Simulation summary

r²SCAN predicts that orthorhombic Y₆CoNi [Pmc2₁, No. 26] has an Y–Co nearest-neighbor distance of 2.63 angstrom and an Y–Ni nearest-neighbor distance of 2.71 angstrom.

r²SCAN predicts that hexagonal SnP₃O₉ [P6̄c2, No. 188] has a hull distance of 94 meV atom⁻¹, a cohesive energy E_c of 5.08 eV atom⁻¹, a mass density of 2.92 g/cc and an energy of formation including the spin-orbit interaction of -2.081 eV atom⁻¹.

r2SCAN+rVV10 predicts that triclinic SeAt [P1̄, No. 2] has an electron effective mass m* (in-plane) of 0.27 m0, an electron DOS mass m_de of 1.6 m0, an effective density of states in the conduction band at 300 K of 5.2e+19 cm⁻³, a CB1–CB2 separation of 0.75 eV, an effective hole mass of 0.17 m0 and an in-plane hole effective mass of 0.12 m0.

r²SCAN gives hexagonal LaAu₆Al₄ [P6̄m2, No. 187] an average Bader volume per La atom of 21.8 Å^3, an average Bader volume per Au atom of 24.9 Å^3 and an average Bader volume per Al atom of 7.9 Å^3.

r²SCAN predicts that Mg2Zn2In3 [Cmmm] has an average Bader volume per Mg atom of 7.5 Å^3, an average Bader volume per Zn atom of 24.6 Å^3 and an average Bader volume per In atom of 28.2 Å^3.

r²SCAN gives hexagonal CaPt₂Al₃ [P6/mmm, No. 191] a real part of the dielectric function at 633 nm of -14 and an imaginary part of the dielectric constant at a wavelength of 633 nm of 9.8.

r2SCAN+U gives triclinic Na₃Ti₂VO₆ [P1̄, No. 2] a Ti–O nearest-neighbor distance of 1.92 angstrom, a V–O nearest-neighbor distance of 2.12 angstrom and a Na–O nearest-neighbor distance of 2.31 angstrom.

r²SCAN gives tetragonal Zr₂Al₃ [P4/m, No. 83] a CIE L* of 76, a CIE 1976 a* coordinate of 1, a b* of 3 and a CIELAB chroma of 3.